Calculated properties

When O on N's site next to interstitial F in wurtzite GaN (P63mc) (charge +1, spin 1/2, about C1 symmetry, nucleus: Ga with 4 N at 1.94 to 1.95 Å, 1.95 Å from the atom with the most spin) is calculated with HSE06 (remark: this charge is never the stable one), the ⁶⁹Ga quadrupole coupling constant is 16.1 MHz, the EFG asymmetry parameter η is 0.83, the local spin population from Voronoi analysis is -0.007 electrons, the integrated s spin density inside the atomic PAW sphere is -0.004 electrons, the site-projected net spin of p character (PAW sphere) is -0.010 electrons and the integrated d spin density inside the atomic PAW sphere is 0.004 electrons.